DFT results

With r2SCAN meta-GGA, we obtain for an K atom occupying an Ta site in amorphous TaC (averaged over the different sites) (remark: a learned potential made the glass) a net atomic charge of K from Bader analysis of 0.62 e, a V_Bader(K) of 13.7 Å3, a magnetic moment per K atom of 0 μB and a NN distance around K of 2.48 Å.
With r2SCAN meta-GGA, we obtain for the (K_i + C_O) complex in alpha-quartz O2Si (charge -1, atom: K with 8 O at 2.49 to 3.01 Å and 1 Si at 3.00 Å, part of the defect) a QTAIM atomic charge of K in the ground state of 0.86 e.
Calculations on an K atom dissolved interstitially in amorphous WSi2 (initially placed in the largest voids and relaxed, averaged over sites) with r2SCAN meta-GGA (remark: a learned potential made the glass) yield an electrons lost by K at the lowest-barrier hop's transition state (Bader analysis) of 0.60 e, an atomic volume of K from Bader analysis, saddle point of the easiest hop of 14.3 Å3, a K magmom at the transition state of the easiest hop of 0 μB and a shortest interatomic distance to K at the saddle point of the minimum-barrier jump of 2.73 Å.
Calculations on K diffusion by exchange with a vacancy in RuSi [Pm-3m] (substitutional on the Ru site, paired with V_Ru) with r2SCAN meta-GGA yield a Bader charge on K at the saddle point of 0.48 e, a local magnetic moment on K in the transition state of 0 μB, a V_rel (saddle point) of 19.6 Å3, a closest K-Si contact in the saddle-point configuration of 2.57 Å and a closest K-Ru contact in the saddle-point configuration of 2.93 Å.